Formula & Symmetry & Theory & Result \\
\hline
tetragonal CrGaO$_{6}$Sn & P4$_{2}$nm & r2SCAN+U & elastic stiffness C11 258 GPa; elastic stiffness C12 169 GPa; elastic stiffness C13 158 GPa; elastic stiffness C33 431 GPa; elastic stiffness C44 107 GPa; elastic stiffness C66 194 GPa \\
monoclinic AsZn & Cm & DFT-r2SCAN & 450 nm reflectance 44 %; 550 nm reflectance 45 %; 633 nm reflectance 41 %; 650 nm reflectance 41 % \\
hexagonal AlC$_{2}$TiW$_{2}$ & P6$_{3}$/mmc & DFT-r2SCAN & real part ε$_{1}$ of the complex permittivity for 633 nm light 7.9; ε″(633 nm) 19 \\
Pd2CuAl & P4/mmm & DFT-r2SCAN & imaginary part of the interband dielectric function at 3 eV 8.6; imaginary part of the interband dielectric function at 5 eV 4.4 \\
tetragonal AgLa$_{2}$Pt$_{4}$Si$_{3}$ & P$\bar{4}$m2 & DFT-r2SCAN & imaginary part of the interband dielectric function at 3 eV 11; imaginary part of the interband dielectric function at 5 eV 7.9 \\
orthorhombic AlPtTm & Pnma & DFT-r2SCAN & nearest-neighbour Pt–Al distance 2.57 angstrom; nearest-neighbour Tm–Pt distance 2.81 angstrom \\
trigonal Ca$_{3}$Ga$_{3}$O$_{14}$SbSi$_{2}$ & P321 & GW (G0W0 from r2SCAN) & calculated bandgap energy 6.61 eV \\
ZrPd9Bi2 & P4/mmm & DFT-r2SCAN & volume-normalised absorption cross-section of a small spherical particle in water over 400–700 nm 13 μm²/μm³; volume-normalised absorption cross-section of a small spherical particle in water over 700–1350 nm 3.9 μm²/μm³ \\
C22H32NiO4P2S4 & P-1 & r2SCAN+rVV10 & bulk modulus K 10 GPa \\
tetragonal B$_{14}$NiY$_{4}$ & P4/mnc & DFT-r2SCAN & volume-normalised absorption cross-section of a small spherical particle in water over 400–700 nm 20 μm²/μm³; volume-normalised absorption cross-section of a small spherical particle in water over 700–1350 nm 7.8 μm²/μm³ \\
Ce4PaO10 & I4/mmm & DFT-r2SCAN & L* (CIELAB colour) 53; a* 1; b* value -9; metric chroma C*$_{ab}$ 9 \\
tetragonal Co$_{2}$LaSbSn & P4/nmm & DFT-r2SCAN & ħω_p 3.20 eV; rms electron group velocity at E$_{F}$ 3.29 ×10⁵ m/s; figure of merit ρ$_{0λ}$ 16.6 ×10⁻¹⁶ Ω m²; smallest intraband plasma frequency 1.81 eV; maximum Drude plasma frequency 3.71 eV; ρ$_{0λ}$ along the best axis 12.7 ×10⁻¹⁶ Ω m² \\